DFT results

CdPb3SeTe3(0 1 0) surface (space group Amm2, No. 38), 8.8 Å film by HISS → ionisation energy 5.1 eV
RhNaRb2F6(1 1 0) surface (space group Fm-3m, No. 225), 6.0 Å film by HISS → ionisation energy 7.4 eV
PdRb2F3Br(1 1 0) surface (space group Amm2, No. 38), 5.4 Å film by r2SCAN+rVV10 (remark: doubtful: the cells may differ in a second way, such as a distortion that only some of them made, so their differences needn't come from the stated change) → ionisation energy 5.0 eV
calcium metatantalate(0 1 0) surface (space group C2/m, No. 12), 7.6 Å film by r2SCAN+D3(BJ)-ATM → ionisation energy 6.8 eV